Calculated properties

Task: estimate the r²SCAN on r²SCAN+rVV10 geometries result for a surface Pt atom (bonded to 9 Pt, and to C of the adsorbate; 0.1 Å above the adsorbate-free surface's top heavy atom; one of 5 alike) beside the adsorbed product of the step Mo(CO)6 → Mo(CO)5* + CO* on pristine platinum (111) substrate (coverage 0.94 per nm²) (remark: the program warned about the relaxation's electronic state; the product may have lower forms).
Answer: ground-state QTAIM charge of Pt 0.04 e, Bader atomic charge q(Pt) in the core-hole final state, hole charge counted 0.10 e and difference between the highest and lowest initial-state Pt 4f7/2 shifts of like atoms 0.09 eV

Task: estimate the r²SCAN result for Pt on W's site at the top of the slip by 1/2[1-11] on (110) in W (Im-3m).
Answer: platinum Bader net charge at the nearest site to the fault plane -1.28 e, d_NN(Pt), site closest to fault plane 2.712 Å, Bader charge of Pt far from the fault -1.28 e, distance between Pt and its closest neighboring atom, far from the fault 2.78 Å and relaxation volume Ω_rel in the bulk-like region distant from the fault -0.2 Å^3

Task: estimate the rev-vdW-DF2 result for Pt adatom on a free-standing 1H-NbS2 monolayer containing a single top-layer S vacancy (where it lands from below).
Answer: net atomic charge of Pt from Bader analysis -0.14 e, atomic moment of platinum by Hirshfeld analysis 0.00 μB, net spin moment 0 μB, shortest Pt-S distance 2.26 Å and shortest Pt-Nb distance 2.71 Å

Task: estimate the r²SCAN result for an added Pt atom in a-WN (relaxed from the largest voids, mean over sites) (remark: a learned potential made the glass).
Answer: Bader charge of Pt at the saddle point of the lowest-barrier hop -0.32 e, Bader atomic volume of Pt at the saddle point of the lowest-barrier jump 19.6 Å^3, magnetic moment of Pt at the saddle point of the lowest-barrier hop 0.0 μB and closest-atom distance from Pt at the transition state of the lowest-barrier diffusion hop 2.18 Å

Task: estimate the r²SCAN result for a Pt atom (bonded to 12 Pt at 2.71 to 2.83 Å; 4.5 Å into the electrode from the electrode's outer plane) in a stack of a-Al2O3 with Pt(111) top and bottom electrodes (remark: one small model of the interface).
Answer: ground-state QTAIM charge of Pt 0.02 e

Task: estimate the r²SCAN result for Pt on Ta's site in TaSi2 (P6222).
Answer: q_Bader(Pt) -1.05 e, Pt magnetic moment 0.0 μB, V_rel -1.3 Å^3, minimum Pt-Si distance 2.60 Å and minimum Pt-Ta distance 3.23 Å

Q: What does r²SCAN give for substitutional Pt solute on the Ru site at the (0001) growth fault (I1) in ruthenium metal (Ru) (P6_3/mmc)?
A: The platinum Bader net charge at the nearest site to the fault plane is -0.57 e, the d_NN(Pt), site closest to fault plane is 2.692 Å, the Bader charge of Pt far from the fault is -0.56 e, the distance between Pt and its closest neighboring atom, far from the fault is 2.668 Å and the relaxation volume Ω_rel in the bulk-like region distant from the fault is 1.6 Å^3.

Task: estimate the r²SCAN+rVV10 result for one Pt atom on free-standing monolayer 1H-MoS2 with one S vacancy in the top face, under 6% biaxial tensile strain (where it lands from above).
Answer: net atomic charge of Pt from Bader analysis -0.44 e, atomic moment of platinum by Hirshfeld analysis 0.00 μB, net spin moment 0 μB and shortest Pt-Mo distance 2.62 Å

Q: What does rev-vdW-DF2 give for single Pt atom on freestanding monolayer 1H-TaS2 with a V_Ta defect (where it lands)?
A: The net atomic charge of Pt from Bader analysis is 0.07 e, the atomic moment of platinum by Hirshfeld analysis is 0.00 μB, the net spin moment is 0 μB, the shortest Pt-S distance is 2.38 Å and the shortest Pt-Ta distance is 2.92 Å.

Q: What does r²SCAN give for a Pt atom (bonded to 1 O at 2.03 Å and 9 Pt at 2.70 to 3.00 Å; in the electrode's outer plane) in a stack of a-HfO2 with Pt(111) top and bottom electrodes (remark: one small model of the interface; the stack has a lower, rebuilt form)?
A: The ground-state QTAIM charge of Pt is 0.14 e.

Q: What does r²SCAN+rVV10 give for single-atom Pt on a suspended graphene monolayer with a 21.8° misorientation tilt grain boundary built from pentagons and heptagons (where it lands)?
A: The net atomic charge of Pt from Bader analysis is 0.02 e, the atomic moment of platinum by Hirshfeld analysis is 0.00 μB, the net spin moment is 0 μB and the shortest Pt-C distance is 2.05 Å.

Task: estimate the r²SCAN result for Pt at the Ti position (PtTi) in titanium disilicide (TiSi2) (Fddd).
Answer: q_Bader(Pt) -1.20 e, Pt magnetic moment 0.0 μB, V_rel -1.5 Å^3, minimum Pt-Si distance 2.57 Å and minimum Pt-Ti distance 3.20 Å

Q: What does r²SCAN on r²SCAN+rVV10 geometries give for a Pt atom (bonded to 8 C) of intact adsorbed Pt(MeCp)Me3 on bare CoSi2(111), ending in a Si-Co-Si trilayer (coverage 0.91 per nm²) (remark: a charge-transfer final state, so the main line may lie higher)?
A: The Bader atomic charge q(Pt) in the core-hole final state, hole charge counted is 0.43 e and the increase in the adsorbate's Bader electron population with the core hole (an overestimate of the charge transfer) is 0.78.

Task: estimate the r²SCAN result for Pt migration by the vacancy mechanism in HfN (Fm-3m) (on N's site, paired with a vacancy of N).
Answer: Bader charge on Pt at the saddle point -1.71 e, μ(Pt) at the transition state 0.0 μB, saddle-point relaxation volume 20.8 Å^3, shortest Pt-Hf interatomic distance at the saddle point 2.28 Å and shortest Pt-N interatomic distance at the saddle point 2.59 Å

Task: estimate the r²SCAN+rVV10 result for one Pt atom on a free-standing 1H-MoSe2 sheet with an O impurity on one Se site of the upper surface (where it lands from below).
Answer: net atomic charge of Pt from Bader analysis -0.13 e, atomic moment of platinum by Hirshfeld analysis 0.00 μB, net spin moment 0 μB, shortest Pt-Se distance 2.38 Å and shortest Pt-Mo distance 2.76 Å

Task: estimate the r²SCAN result for diffusion of interstitial Pt in molybdenum disilicide (MoSi2) (I4/mmm).
Answer: Bader charge of Pt in the lowest-energy configuration -2.98 e, magnetic moment of Pt in the lowest-energy state 0.0 μB, ΔV_rel (ground state) 28.2 Å^3, minimum Pt-Si distance in the ground state 2.19 Å and minimum Pt-Mo distance in the ground state 2.67 Å

Q: What does r²SCAN give for Pt at the Hf position (PtHf) in ordered Hf0.5Zr0.5O2 (Pc) (polar orthorhombic phase, Hf and Zr in alternate (001) planes, charge 0, atom: Pt with 6 O at 2.00 to 2.11 Å, part of the defect)?
A: The Pt Bader charge q (ground state) is 1.52 e.